Relaxed structures from a DFT study of Ni at the coincidence interface of Rh(111) with Si-terminated 3C-SiC(111)

They can include metastable forms and reference structures, such as a clean host or a free molecule. Learned potentials proposed many of the starting structures, and made any amorphous part.

A slab (C36NiRh84Si36, net moment 0.6 μB), relaxed in r2SCAN with the first 30 atoms held:
157
Lattice="8.0618 4.6545 0 -8.0618 4.6545 0 0 0 36.14" pbc="T T F"
Si -5.377 3.107 14.035
Si -0.003 3.106 14.035
Si 5.372 3.107 14.035
Si -2.696 4.651 14.035
Si 2.679 4.651 14.035
Si 8.054 4.651 14.035
Si -5.374 6.2 14.035
Si 0 6.201 14.035
Si 5.375 6.201 14.035
C -4.483 4.653 14.525
C 0.892 4.653 14.525
C 6.267 4.653 14.525
C 0.892 1.55 14.658
C -1.795 3.102 14.677
C 3.579 3.101 14.677
C -1.795 6.204 14.658
C 3.579 6.204 14.658
C 0.892 7.756 14.677
Rh -3.145 2.312 16.517
Rh -0.436 2.327 16.517
Rh 2.23 2.311 16.517
Rh -7.179 4.664 16.517
Rh -1.804 4.665 16.517
Rh 3.57 4.665 16.517
Rh -3.123 6.982 16.517
Rh -0.457 6.966 16.517
Rh 2.251 6.982 16.517
Rh -4.483 4.653 16.585
Rh 0.892 4.653 16.585
Rh 6.267 4.653 16.585
Ni 3.579 3.101 5.089
Si 2.695 1.57 6.49
Si 0.008 3.1 6.481
Si 5.348 3.101 6.49
Si 2.696 4.633 6.49
Si -2.696 4.663 6.481
Si 8.059 4.653 6.503
Si -0.004 6.205 6.503
Si 5.364 6.194 6.481
Si 2.683 7.755 6.503
C 0.898 1.547 7.084
C -1.795 3.101 7.062
C 6.267 4.646 7.079
C -4.488 4.656 7.079
C 0.898 4.656 7.079
C -1.795 6.21 7.084
C 3.574 6.201 7.084
C 0.892 7.756 7.094
C 3.579 3.101 7.205
Si 0.894 1.55 8.996
Si -1.795 3.101 8.984
Si 3.579 3.101 9.047
Si -4.483 4.655 8.991
Si 0.894 4.653 8.991
Si 6.265 4.651 8.991
Si -1.796 6.206 8.996
Si 3.578 6.202 8.996
Si 0.892 7.756 9.002
C -0.901 1.548 9.6
C -3.587 3.104 9.6
C 1.78 3.104 9.623
C -6.271 4.653 9.609
C -0.897 4.652 9.6
C 4.481 4.658 9.623
C -3.585 6.196 9.623
C 1.787 6.201 9.609
C -0.902 7.758 9.609
Si -0.901 1.548 11.508
Si -3.587 3.103 11.507
Si 1.782 3.103 11.519
Si -6.271 4.654 11.512
Si -0.897 4.652 11.508
Si 4.48 4.657 11.519
Si -3.585 6.198 11.519
Si 1.787 6.201 11.512
Si -0.902 7.758 11.511
C -2.694 1.563 12.123
C 2.679 1.56 12.123
C -0.013 3.092 12.123
C -2.678 4.649 12.123
C -8.055 4.652 12.119
C 2.695 4.652 12.123
C -0.009 6.214 12.119
C -2.697 7.746 12.123
C 2.678 7.747 12.119
Rh 0.89 1.548 18.67
Rh -1.801 1.562 18.736
Rh -5.837 3.867 18.736
Rh -3.127 3.872 18.736
Rh -0.462 3.867 18.735
Rh 2.247 3.872 18.736
Rh 4.912 3.867 18.735
Rh -4.488 6.217 18.736
Rh -1.797 6.203 18.67
Rh 0.887 6.217 18.736
Rh 3.577 6.203 18.67
Rh -0.44 8.526 18.736
Rh -0.454 0.773 20.903
Rh -4.486 3.097 20.903
Rh -1.798 3.099 20.933
Rh 0.889 3.097 20.903
Rh 3.576 3.099 20.933
Rh -5.831 5.427 20.904
Rh -3.142 5.427 20.903
Rh -0.457 5.426 20.904
Rh 2.233 5.427 20.903
Rh 4.917 5.427 20.904
Rh -1.799 7.752 20.903
Rh 0.889 7.754 20.933
Rh -3.145 2.324 23.107
Rh -0.455 2.321 23.107
Rh 2.229 2.323 23.107
Rh -7.172 4.652 23.107
Rh -4.487 4.65 23.11
Rh -1.798 4.652 23.107
Rh 0.888 4.65 23.11
Rh 3.577 4.652 23.107
Rh 6.262 4.65 23.11
Rh -3.142 6.975 23.107
Rh -0.458 6.978 23.107
Rh 2.232 6.975 23.107
Rh -1.8 1.546 25.315
Rh 0.887 1.547 25.309
Rh -5.831 3.874 25.314
Rh -3.145 3.874 25.315
Rh -0.457 3.874 25.314
Rh 2.229 3.873 25.315
Rh 4.917 3.874 25.314
Rh -4.488 6.2 25.315
Rh -1.8 6.201 25.309
Rh 0.887 6.2 25.315
Rh 3.574 6.201 25.309
Rh -0.458 8.528 25.315
Rh -0.455 0.771 27.492
Rh -4.488 3.098 27.492
Rh -1.8 3.098 27.493
Rh 0.887 3.098 27.492
Rh 3.574 3.098 27.493
Rh -5.831 5.426 27.492
Rh -3.142 5.426 27.492
Rh -0.457 5.426 27.492
Rh 2.232 5.426 27.492
Rh 4.918 5.426 27.492
Rh -1.8 7.752 27.492
Rh 0.887 7.753 27.493
Rh -3.147 2.32 29.645
Rh -0.458 2.32 29.645
Rh 2.227 2.32 29.645
Rh -7.178 4.65 29.645
Rh -4.49 4.648 29.645
Rh -1.803 4.649 29.645
Rh 0.885 4.648 29.645
Rh 3.571 4.65 29.645
Rh 6.259 4.648 29.645
Rh -3.145 6.975 29.645
Rh -0.46 6.974 29.645
Rh 2.229 6.975 29.645

A slab (C36NiRh83Si36, net moment 3.9 μB), relaxed in r2SCAN with the first 30 atoms held:
156
Lattice="8.0618 4.6545 0 -8.0618 4.6545 0 0 0 36.14" pbc="T T F"
Si -5.377 3.107 14.035
Si -0.003 3.106 14.035
Si 5.372 3.107 14.035
Si -2.696 4.651 14.035
Si 2.679 4.651 14.035
Si 8.054 4.651 14.035
Si -5.374 6.2 14.035
Si 0 6.201 14.035
Si 5.375 6.201 14.035
C -4.483 4.653 14.525
C 0.892 4.653 14.525
C 6.267 4.653 14.525
C 0.892 1.55 14.658
C -1.795 3.102 14.677
C 3.579 3.101 14.677
C -1.795 6.204 14.658
C 3.579 6.204 14.658
C 0.892 7.756 14.677
Rh -3.145 2.312 16.517
Rh -0.436 2.327 16.517
Rh 2.23 2.311 16.517
Rh -7.179 4.664 16.517
Rh -1.804 4.665 16.517
Rh 3.57 4.665 16.517
Rh -3.123 6.982 16.517
Rh -0.457 6.966 16.517
Rh 2.251 6.982 16.517
Rh -4.483 4.653 16.585
Rh 0.892 4.653 16.585
Rh 6.267 4.653 16.585
Si 2.683 1.55 6.499
Si -0.004 3.1 6.499
Si 5.37 3.1 6.499
Si -2.69 4.652 6.495
Si 2.685 4.652 6.495
Si -0.004 6.204 6.499
Si 5.371 6.204 6.499
Si 2.683 7.754 6.499
Si -0.003 9.306 6.495
C 0.892 1.549 7.093
C -1.795 3.101 7.094
C 3.579 3.101 7.093
C -4.482 4.652 7.088
C 0.893 4.652 7.088
C 6.267 4.652 7.088
C -1.795 6.204 7.093
C 3.579 6.203 7.093
C 0.892 7.755 7.093
Si 0.892 1.549 9
Si -1.795 3.101 9.001
Si 3.579 3.101 9.001
Si -4.482 4.652 8.995
Si 0.892 4.652 8.995
Si 6.267 4.652 8.995
Si -1.795 6.204 9
Si 3.579 6.203 9
Si 0.892 7.755 9.001
C -0.901 1.547 9.61
C -3.588 3.103 9.61
C 1.786 3.103 9.61
C -6.271 4.653 9.61
C -0.896 4.652 9.61
C 4.478 4.653 9.61
C -3.588 6.201 9.61
C 1.787 6.201 9.61
C -0.901 7.758 9.61
Si -0.9 1.547 11.512
Si -3.588 3.103 11.512
Si 1.786 3.103 11.512
Si -6.271 4.653 11.512
Si -0.897 4.653 11.512
Si 4.478 4.653 11.512
Si -3.588 6.201 11.512
Si 1.787 6.201 11.512
Si -0.901 7.758 11.512
C -2.696 1.56 12.122
C 2.679 1.56 12.122
C -0.01 3.092 12.122
C -8.054 4.651 12.122
C -2.68 4.651 12.122
C 2.695 4.651 12.122
C -0.008 6.214 12.122
C -2.697 7.746 12.122
C 2.677 7.746 12.122
Rh 0.891 1.549 18.671
Rh -1.799 1.563 18.736
Rh -5.835 3.868 18.735
Rh -3.125 3.873 18.736
Rh -0.461 3.867 18.735
Rh 2.249 3.872 18.735
Rh 4.913 3.867 18.735
Rh -4.486 6.218 18.736
Rh -1.795 6.203 18.671
Rh 0.888 6.217 18.736
Rh 3.579 6.204 18.671
Rh -0.438 8.527 18.736
Rh -0.455 0.772 20.907
Rh -4.483 3.103 20.908
Rh -1.795 3.101 20.931
Rh 0.892 3.098 20.901
Rh 3.579 3.101 20.934
Rh -5.829 5.429 20.901
Rh -3.138 5.429 20.9
Rh -0.45 5.426 20.908
Rh 2.237 5.429 20.9
Rh 4.92 5.428 20.901
Rh -1.796 7.753 20.901
Rh 0.892 7.755 20.931
Rh -3.14 2.324 23.105
Rh -0.45 2.324 23.105
Rh 2.236 2.327 23.107
Rh -7.166 4.654 23.106
Rh -4.482 4.653 23.109
Rh -1.796 4.654 23.106
Rh 0.893 4.651 23.109
Rh 3.581 4.651 23.107
Rh 6.265 4.651 23.109
Rh -3.14 6.978 23.107
Rh -0.455 6.982 23.105
Rh 2.236 6.975 23.106
Rh -1.793 1.547 25.312
Rh 0.896 1.552 25.307
Rh -5.824 3.876 25.312
Rh -3.142 3.875 25.312
Rh -0.452 3.879 25.312
Rh 2.244 3.871 25.323
Rh 4.914 3.872 25.322
Rh -4.482 6.213 25.322
Rh -1.8 6.206 25.306
Rh 0.89 6.202 25.312
Rh 3.579 6.198 25.306
Rh -0.453 8.533 25.312
Rh -0.447 0.775 27.485
Rh -4.482 3.097 27.485
Rh -1.794 3.101 27.485
Rh 0.909 3.102 27.483
Ni 3.579 3.101 27.502
Rh -5.816 5.443 27.483
Rh -3.146 5.442 27.483
Rh -0.454 5.431 27.485
Rh 2.245 5.413 27.483
Rh 4.917 5.414 27.482
Rh -1.812 7.757 27.482
Rh 0.893 7.755 27.485
Rh -3.142 2.318 29.634
Rh -0.446 2.325 29.634
Rh 2.255 2.336 29.604
Rh -4.483 4.647 29.629
Rh 3.578 4.627 29.603
Rh -7.167 4.657 29.634
Rh -1.799 4.657 29.634
Rh 0.888 4.654 29.629
Rh 6.27 4.654 29.63
Rh -3.16 6.991 29.603
Rh -0.459 6.979 29.634
Rh 2.238 6.974 29.634

A slab (C36NiRh83Si36, net moment 4.1 μB), relaxed in r2SCAN with the first 30 atoms held:
156
Lattice="8.0618 4.6545 0 -8.0618 4.6545 0 0 0 36.14" pbc="T T F"
Si -5.377 3.107 14.035
Si -0.003 3.106 14.035
Si 5.372 3.107 14.035
Si -2.696 4.651 14.035
Si 2.679 4.651 14.035
Si 8.054 4.651 14.035
Si -5.374 6.2 14.035
Si 0 6.201 14.035
Si 5.375 6.201 14.035
C -4.483 4.653 14.525
C 0.892 4.653 14.525
C 6.267 4.653 14.525
C 0.892 1.55 14.658
C -1.795 3.102 14.677
C 3.579 3.101 14.677
C -1.795 6.204 14.658
C 3.579 6.204 14.658
C 0.892 7.756 14.677
Rh -3.145 2.312 16.517
Rh -0.436 2.327 16.517
Rh 2.23 2.311 16.517
Rh -7.179 4.664 16.517
Rh -1.804 4.665 16.517
Rh 3.57 4.665 16.517
Rh -3.123 6.982 16.517
Rh -0.457 6.966 16.517
Rh 2.251 6.982 16.517
Rh -4.483 4.653 16.585
Rh 0.892 4.653 16.585
Rh 6.267 4.653 16.585
Si 2.683 1.55 6.5
Si -0.004 3.1 6.5
Si 5.37 3.1 6.5
Si -2.69 4.652 6.496
Si 2.685 4.652 6.496
Si 8.059 4.652 6.496
Si -0.004 6.205 6.5
Si 5.371 6.205 6.5
Si 2.683 7.754 6.5
C 0.892 1.549 7.093
C -1.795 3.101 7.094
C 3.579 3.101 7.094
C -4.482 4.652 7.088
C 0.892 4.652 7.088
C 6.267 4.652 7.088
C -1.795 6.204 7.093
C 3.579 6.204 7.093
C 0.892 7.755 7.094
Si 0.892 1.549 9
Si -1.795 3.101 9.001
Si 3.579 3.101 9.001
Si -4.482 4.652 8.995
Si 0.893 4.652 8.995
Si 6.267 4.652 8.996
Si -1.795 6.204 9
Si 3.579 6.204 9
Si 0.892 7.755 9.001
C -0.901 1.547 9.611
C -3.588 3.103 9.611
C 1.786 3.103 9.611
C -6.271 4.653 9.611
C -0.896 4.653 9.611
C 4.478 4.653 9.611
C -3.588 6.201 9.611
C 1.787 6.201 9.611
C -0.901 7.758 9.611
Si -0.9 1.547 11.513
Si -3.588 3.103 11.512
Si 1.786 3.103 11.513
Si -6.271 4.653 11.512
Si -0.897 4.653 11.513
Si 4.478 4.653 11.513
Si -3.588 6.201 11.513
Si 1.787 6.201 11.513
Si -0.901 7.758 11.513
C -2.696 1.56 12.122
C 2.679 1.56 12.122
C -0.01 3.092 12.122
C -8.054 4.652 12.122
C -2.68 4.651 12.122
C 2.695 4.652 12.122
C -0.008 6.214 12.122
C -2.697 7.746 12.122
C 2.677 7.746 12.122
Rh 0.889 1.548 18.67
Rh -1.802 1.562 18.737
Rh -5.838 3.866 18.736
Rh -3.128 3.871 18.737
Rh -0.463 3.866 18.735
Rh 2.246 3.871 18.735
Rh 4.911 3.866 18.736
Rh -4.489 6.216 18.737
Rh -1.798 6.203 18.671
Rh 0.886 6.216 18.735
Rh 3.576 6.202 18.67
Rh -0.441 8.526 18.737
Rh -0.455 0.772 20.903
Rh -4.487 3.097 20.903
Rh -1.8 3.098 20.934
Rh 0.887 3.097 20.903
Rh 3.576 3.098 20.934
Rh -5.833 5.426 20.903
Rh -3.143 5.427 20.902
Rh -0.458 5.426 20.903
Rh 2.231 5.426 20.903
Rh 4.916 5.426 20.903
Rh -1.8 7.751 20.903
Rh 0.888 7.754 20.934
Rh -3.148 2.322 23.109
Rh -0.457 2.32 23.106
Rh 2.228 2.323 23.106
Rh -4.488 4.649 23.109
Rh -1.8 4.65 23.106
Rh 0.886 4.649 23.113
Rh 3.575 4.65 23.106
Rh 6.261 4.649 23.109
Rh -7.174 4.653 23.11
Rh -3.142 6.973 23.11
Rh -0.459 6.977 23.106
Rh 2.23 6.975 23.106
Rh -1.8 1.544 25.315
Rh 0.885 1.542 25.302
Rh -5.832 3.872 25.314
Rh -3.147 3.875 25.315
Rh -0.459 3.873 25.315
Rh 2.228 3.872 25.315
Rh 4.915 3.875 25.314
Rh -4.491 6.199 25.315
Rh -1.806 6.202 25.302
Rh 0.885 6.2 25.315
Rh 3.575 6.202 25.302
Rh -0.461 8.525 25.315
Rh -0.455 0.772 27.493
Rh -4.49 3.093 27.493
Rh -1.802 3.097 27.493
Rh 0.884 3.108 27.496
Rh 3.571 3.097 27.494
Rh -5.836 5.426 27.493
Rh -3.142 5.426 27.493
Rh -0.449 5.419 27.495
Rh 2.22 5.418 27.494
Rh 4.913 5.426 27.493
Rh -1.803 7.748 27.493
Rh 0.885 7.75 27.493
Rh -3.15 2.318 29.645
Rh -0.451 2.339 29.641
Rh 2.216 2.337 29.64
Rh -7.18 4.649 29.646
Rh -4.491 4.647 29.646
Rh -1.784 4.646 29.641
Ni 0.882 4.647 29.625
Rh 3.547 4.647 29.641
Rh 6.257 4.648 29.646
Rh -3.146 6.973 29.646
Rh -0.45 6.956 29.64
Rh 2.215 6.956 29.64

A slab (C36NiRh83Si36, net moment 15.3 μB), relaxed in r2SCAN with the first 30 atoms held:
156
Lattice="8.0618 4.6545 0 -8.0618 4.6545 0 0 0 36.14" pbc="T T F"
Si -5.377 3.107 14.035
Si -0.003 3.106 14.035
Si 5.372 3.107 14.035
Si -2.696 4.651 14.035
Si 2.679 4.651 14.035
Si 8.054 4.651 14.035
Si -5.374 6.2 14.035
Si 0 6.201 14.035
Si 5.375 6.201 14.035
C -4.483 4.653 14.525
C 0.892 4.653 14.525
C 6.267 4.653 14.525
C 0.892 1.55 14.658
C -1.795 3.102 14.677
C 3.579 3.101 14.677
C -1.795 6.204 14.658
C 3.579 6.204 14.658
C 0.892 7.756 14.677
Rh -3.145 2.312 16.517
Rh -0.436 2.327 16.517
Rh 2.23 2.311 16.517
Rh -7.179 4.664 16.517
Rh -1.804 4.665 16.517
Rh 3.57 4.665 16.517
Rh -3.123 6.982 16.517
Rh -0.457 6.966 16.517
Rh 2.251 6.982 16.517
Rh -4.483 4.653 16.585
Rh 0.892 4.653 16.585
Rh 6.267 4.653 16.585
Si 2.683 1.551 6.496
Si -0.004 3.101 6.496
Si 5.37 3.101 6.496
Si -2.69 4.653 6.497
Si 2.684 4.653 6.497
Si 8.059 4.653 6.497
Si -0.004 6.205 6.496
Si 5.37 6.205 6.496
Si 2.683 7.755 6.496
C 0.892 1.55 7.094
C -1.795 3.101 7.095
C 3.579 3.101 7.095
C -4.483 4.653 7.09
C 0.892 4.653 7.09
C 6.266 4.653 7.09
C -1.795 6.205 7.094
C 3.58 6.205 7.094
C 0.892 7.755 7.095
Si 0.892 1.55 9.002
Si -1.795 3.101 9.003
Si 3.579 3.101 9.003
Si -4.482 4.653 8.997
Si 0.892 4.653 8.997
Si 6.267 4.653 8.997
Si -1.795 6.204 9.002
Si 3.579 6.204 9.002
Si 0.892 7.756 9.003
C -0.901 1.547 9.611
C -3.588 3.104 9.611
C 1.786 3.104 9.611
C -6.271 4.653 9.611
C -0.897 4.653 9.611
C 4.478 4.653 9.611
C -3.588 6.201 9.611
C 1.787 6.201 9.611
C -0.901 7.758 9.611
Si -0.9 1.547 11.513
Si -3.588 3.103 11.513
Si 1.786 3.103 11.513
Si -6.271 4.653 11.513
Si -0.897 4.653 11.513
Si 4.478 4.653 11.513
Si -3.588 6.202 11.513
Si 1.787 6.202 11.513
Si -0.901 7.758 11.513
C -2.696 1.56 12.121
C 2.679 1.56 12.121
C -0.01 3.092 12.121
C -8.054 4.652 12.121
C -2.68 4.652 12.121
C 2.695 4.652 12.121
C -0.009 6.214 12.121
C -2.697 7.746 12.121
C 2.677 7.746 12.121
Rh 0.889 1.548 18.67
Rh -1.802 1.562 18.737
Rh -5.838 3.866 18.736
Rh -3.128 3.872 18.736
Rh -0.463 3.866 18.736
Rh 2.247 3.871 18.736
Rh 4.911 3.866 18.736
Rh -4.489 6.216 18.736
Rh -1.798 6.202 18.669
Rh 0.886 6.216 18.737
Rh 3.576 6.203 18.67
Rh -0.441 8.526 18.737
Rh -0.46 0.769 20.909
Rh -4.487 3.102 20.909
Rh -1.799 3.099 20.932
Rh 0.887 3.095 20.901
Rh 3.575 3.099 20.934
Rh -5.834 5.427 20.901
Rh -3.142 5.427 20.9
Rh -0.454 5.423 20.91
Rh 2.233 5.427 20.9
Rh 4.915 5.427 20.901
Rh -1.8 7.75 20.901
Rh 0.888 7.753 20.932
Rh -3.146 2.32 23.106
Rh -0.455 2.322 23.106
Rh 2.229 2.324 23.108
Rh -4.489 4.649 23.11
Rh 0.886 4.649 23.11
Rh 3.574 4.648 23.108
Rh 6.26 4.649 23.109
Rh -7.171 4.651 23.106
Rh -1.803 4.651 23.107
Rh -3.147 6.975 23.108
Rh -0.462 6.979 23.106
Rh 2.229 6.971 23.106
Rh -1.801 1.543 25.313
Rh 0.888 1.548 25.308
Rh -5.832 3.872 25.313
Rh -3.15 3.871 25.313
Rh -0.459 3.875 25.313
Rh 2.234 3.868 25.322
Rh 4.907 3.869 25.321
Rh -4.49 6.207 25.322
Rh -1.807 6.202 25.307
Rh 0.882 6.198 25.313
Rh 3.571 6.195 25.308
Rh -0.461 8.529 25.313
Rh -0.456 0.771 27.487
Rh -4.491 3.093 27.488
Rh -1.803 3.097 27.486
Rh 0.9 3.096 27.485
Ni 3.572 3.097 27.502
Rh -5.826 5.439 27.485
Rh -3.154 5.438 27.485
Rh -0.463 5.426 27.487
Rh 2.236 5.409 27.485
Rh 4.907 5.41 27.485
Rh -1.82 7.751 27.485
Rh 0.884 7.751 27.486
Rh -3.151 2.315 29.636
Rh -0.456 2.32 29.636
Rh 2.249 2.333 29.607
Rh -4.492 4.642 29.632
Rh 0.878 4.65 29.632
Rh 3.569 4.621 29.607
Rh 6.261 4.65 29.633
Rh -7.178 4.652 29.636
Rh -1.808 4.652 29.636
Rh -3.171 6.988 29.607
Rh -0.467 6.974 29.636
Rh 2.229 6.97 29.636

A slab (C36NiRh83Si36, net moment 15.5 μB), relaxed in r2SCAN with the first 30 atoms held:
156
Lattice="8.0618 4.6545 0 -8.0618 4.6545 0 0 0 36.14" pbc="T T F"
Si -5.377 3.107 14.035
Si -0.003 3.106 14.035
Si 5.372 3.107 14.035
Si -2.696 4.651 14.035
Si 2.679 4.651 14.035
Si 8.054 4.651 14.035
Si -5.374 6.2 14.035
Si 0 6.201 14.035
Si 5.375 6.201 14.035
C -4.483 4.653 14.525
C 0.892 4.653 14.525
C 6.267 4.653 14.525
C 0.892 1.55 14.658
C -1.795 3.102 14.677
C 3.579 3.101 14.677
C -1.795 6.204 14.658
C 3.579 6.204 14.658
C 0.892 7.756 14.677
Rh -3.145 2.312 16.517
Rh -0.436 2.327 16.517
Rh 2.23 2.311 16.517
Rh -7.179 4.664 16.517
Rh -1.804 4.665 16.517
Rh 3.57 4.665 16.517
Rh -3.123 6.982 16.517
Rh -0.457 6.966 16.517
Rh 2.251 6.982 16.517
Rh -4.483 4.653 16.585
Rh 0.892 4.653 16.585
Rh 6.267 4.653 16.585
Si 2.683 1.55 6.496
Si -0.004 3.1 6.496
Si 5.37 3.1 6.496
Si -2.69 4.652 6.496
Si 2.685 4.652 6.496
Si 8.059 4.653 6.496
Si -0.004 6.205 6.496
Si 5.37 6.205 6.496
Si 2.683 7.755 6.496
C 0.892 1.55 7.093
C -1.795 3.101 7.094
C 3.579 3.101 7.094
C -4.482 4.653 7.089
C 0.892 4.653 7.089
C 6.267 4.653 7.089
C -1.795 6.204 7.093
C 3.579 6.204 7.093
C 0.892 7.756 7.094
Si 0.892 1.55 9.001
Si -1.795 3.101 9.002
Si 3.579 3.101 9.002
Si -4.482 4.653 8.996
Si 0.892 4.653 8.996
Si 6.267 4.653 8.996
Si -1.795 6.204 9.001
Si 3.579 6.204 9.001
Si 0.892 7.756 9.002
C -0.901 1.547 9.61
C -3.588 3.103 9.61
C 1.786 3.103 9.61
C -6.271 4.653 9.61
C -0.897 4.653 9.61
C 4.478 4.653 9.61
C -3.588 6.201 9.61
C 1.787 6.201 9.61
C -0.901 7.758 9.61
Si -0.9 1.547 11.513
Si -3.588 3.103 11.512
Si 1.786 3.103 11.513
Si -6.271 4.653 11.513
Si -0.897 4.653 11.513
Si 4.478 4.653 11.513
Si -3.588 6.202 11.513
Si 1.787 6.202 11.513
Si -0.901 7.758 11.513
C -2.696 1.56 12.121
C 2.679 1.56 12.121
C -0.01 3.092 12.121
C -8.054 4.652 12.121
C -2.68 4.652 12.121
C 2.695 4.652 12.121
C -0.008 6.214 12.121
C -2.697 7.746 12.121
C 2.677 7.746 12.121
Rh 0.89 1.548 18.67
Rh -1.801 1.562 18.737
Rh -5.837 3.867 18.736
Rh -3.127 3.872 18.737
Rh -0.462 3.867 18.735
Rh 2.247 3.872 18.735
Rh 4.912 3.867 18.736
Rh -4.488 6.217 18.737
Rh -1.797 6.203 18.671
Rh 0.886 6.217 18.736
Rh 3.577 6.203 18.67
Rh -0.44 8.526 18.737
Rh -0.454 0.773 20.903
Rh -4.486 3.097 20.903
Rh -1.799 3.099 20.934
Rh 0.889 3.098 20.903
Rh 3.577 3.099 20.934
Rh -5.832 5.427 20.903
Rh -3.141 5.427 20.902
Rh -0.457 5.426 20.903
Rh 2.233 5.427 20.902
Rh 4.918 5.427 20.903
Rh -1.799 7.752 20.903
Rh 0.889 7.754 20.934
Rh -3.147 2.323 23.11
Rh -0.456 2.321 23.106
Rh 2.23 2.324 23.106
Rh -7.172 4.654 23.11
Rh -4.486 4.65 23.109
Rh -1.798 4.651 23.106
Rh 0.888 4.65 23.113
Rh 3.577 4.651 23.106
Rh 6.262 4.65 23.109
Rh -3.141 6.974 23.11
Rh -0.457 6.978 23.106
Rh 2.232 6.976 23.106
Rh -1.798 1.545 25.315
Rh 0.887 1.543 25.302
Rh -5.83 3.873 25.314
Rh -3.145 3.876 25.315
Rh -0.457 3.874 25.315
Rh 2.23 3.873 25.315
Rh 4.917 3.877 25.314
Rh -4.49 6.2 25.315
Rh -1.804 6.203 25.302
Rh 0.887 6.201 25.315
Rh 3.577 6.203 25.302
Rh -0.459 8.526 25.315
Rh -0.452 0.773 27.493
Rh -4.488 3.095 27.493
Rh -1.799 3.099 27.494
Rh 0.886 3.11 27.495
Rh 3.573 3.099 27.494
Rh -5.834 5.428 27.493
Rh -3.14 5.427 27.493
Rh -0.446 5.42 27.495
Rh 2.222 5.42 27.494
Rh 4.915 5.427 27.493
Rh -1.8 7.749 27.493
Rh 0.887 7.751 27.494
Rh -3.148 2.319 29.645
Rh -0.449 2.34 29.641
Rh 2.219 2.339 29.641
Rh -4.489 4.648 29.647
Rh -1.782 4.648 29.641
Ni 0.884 4.648 29.624
Rh 3.55 4.648 29.641
Rh 6.259 4.649 29.647
Rh -7.178 4.651 29.646
Rh -3.144 6.974 29.646
Rh -0.448 6.957 29.641
Rh 2.218 6.957 29.641
